crystal  space group  functional  remark  ΔE_mix vs. Imm2 NaNO2 and Imm2 NaPO2 [meV per atom]
orthorhombic Na3PN2O6  Imm2, No. 44  HSE06  doubtful: it includes the strain energy of another functional's geometry  5.225